Compound  Space group  Case  Theory  Remark  Result
Y5GaGe3 (yttrium gallium germanide)  Cm  -  HSE  -  density of states within about 0.4 eV of the Fermi level 0.548 states/eV per atom; energy of mixing from Y5Ga4 and Y5Ge4 in the C2/m structure -18.08 meV/atom
Ag2Zn2TeO6  C2/m  -  MACE-MPA-0 (machine-learned potential)  without LO-TO splitting  highest zone-center phonon frequency 621 cm⁻¹
ScTiSi  P4/nmm  (001) surface, 14.3 Å film  optPBE-vdW  -  surface energy 1.11 J/m²
ScHf2Si2 (scandium hafnium silicide)  P4/mbm  (100)-oriented surface, 14.0 Å thick layer  HSE03+SOC  -  density of states within about 0.2 eV of the Fermi level 0.778 states/eV per atom